Simulation summary

[HSE03] Mo3Sn2V6Zn in #71, lattice parameters set to V6Mo3Al2Zn values: DOS within ~0.4 eV of E_F = 0.873 states/eV per atom
[HSE06] AlNbV in #74: DOS within ~0.4 eV of E_F = 0.598 states/eV per atom, maximum zone-centre vibrational frequency of the computational cell = 521.5 cm-1
[r2SCAN+rVV10] Mg5Zr in #10: DOS within ~0.4 eV of E_F = 0.609 states/eV per atom
[HSE06] Ag2Pd2AuSn in P1: DOS within ~0.4 eV of E_F = 0.266 states/eV per atom, maximum zone-centre vibrational frequency of the computational cell = 170.5 cm-1, Ag4AuSn–Pd4AuSn mixing energy (C2 endmembers as reference) = -41.76 meV per atom
[r2SCAN] AuZn in #166, superlattice with a 2 + 2 repeat: DOS within ~0.4 eV of E_F = 0.282 states/eV per atom, intraband plasma frequency ω_p (isotropic average) = 8.130 eV, ab-plane unscreened plasma frequency = 8.580 eV, c-axis Drude plasma frequency = 7.145 eV, direction-averaged ρλ = 9.280 10⁻¹⁶ Ω m², ρλ perpendicular to the c-axis = 8.077 10⁻¹⁶ Ω m²
[PBEsol] LaInSi2 in P-3m1: DOS within ~0.4 eV of E_F = 0.355 states/eV per atom
[PBEsol] ordered Ti2Ta0.5Nb0.5Mo3 in #8: DOS within ~0.4 eV of E_F = 0.919 states/eV per atom, shear modulus (VRH average) = 67.82 GPa, Young's modulus (Voigt–Reuss–Hill average) = 183.1 GPa, maximum zone-centre vibrational frequency of the computational cell = 283.1 cm-1, Ti2NbMo3–Ti2TaMo3 mixing energy (Amm2 endmembers as reference) = 0.252 meV per atom, ν_VRH = 0.350
[vdW-DF2] TaNb2W3 in P4/mmm: DOS within ~0.4 eV of E_F = 0.730 states/eV per atom
[PBEsol] CuMgSe4Zn2 in #121: DOS within ~0.4 eV of E_F = 0.541 states/eV per atom, shear modulus (VRH average) = 14.35 GPa, Young's modulus (Voigt–Reuss–Hill average) = 39.95 GPa, single-crystal elastic constant C11 = 70.05 GPa, single-crystal elastic constant C12 = 57.41 GPa, single-crystal elastic constant C13 = 56.21 GPa
[r2SCAN-L] ordered Nb0.5Ta0.5Al5 in #149: DOS within ~0.4 eV of E_F = 0.549 states/eV per atom
[HSE06] Ba2Zn2GePb in Amm2: DOS within ~0.4 eV of E_F = 0.258 states/eV per atom
[TPSS] PtGe2 in Fm-3m (remark: doubtful): DOS within ~0.4 eV of E_F = 0.409 states/eV per atom